compound, case, theory, remark, result
MgO(100) (clean surface), "Si atom (bonded to 3 H and N, and to O of the surface) of intact adsorbed trisilylamine, θ = 0.71 nm⁻²", r²SCAN+rVV10, "at best metastable, as a reacted form is lower", smallest bond length d(Si–H) 1.54 Å; largest bonded Si–H distance 1.56 Å; r(Si-N) 1.82 Å; adsorbate–substrate bond distance d(Si–O) 1.70 Å; height relative to the topmost heavy atom of the surface before adsorption 1.8 Å
"bare NiSi(010), in the setting Pnma, whose b is the shortest axis", "Si atom (bonded to 2 H and N, and to 2 Ni and Si of the surface) of intact adsorbed SiH3(NiPr2), coverage 0.89 per nm²", r²SCAN+rVV10, "the thin slab distorts; the surface is metastable, as it has a lower form", smallest bond length d(Si–H) 1.48 Å; largest bonded Si–H distance 1.65 Å; r(Si-N) 1.84 Å; length of the shortest bond from silicon to surface nickel 2.19 Å; largest Si(adsorbate)–Ni(surface) bond distance 2.30 Å; bond distance r(Si–Si) to the surface 2.62 Å